Computed values

| Formula | Space group | System | Theory | Remark | Log10 of the solubility in P atoms per host atom (100 °C) | Log10 of the solubility in P atoms per host atom (400 °C) | Log10 of the solubility in P atoms per host atom (800 °C) |
|---|---|---|---|---|---|---|---|
| Ti2N | P42/mnm | interstitial P (P_i), kick-out configuration with P on the N site, in equilibrium with 1 bar P2, provided no compound precipitates | RPBE on rescaled r2SCAN geometries | not checked against measurements; the lowest interstitial has a host atom off its site, which may take a high barrier to reach; in the undisturbed crystal it would dissolve less, bind to vacancies more strongly and perhaps move faster | -5.8 | -5.3 | -5.0 |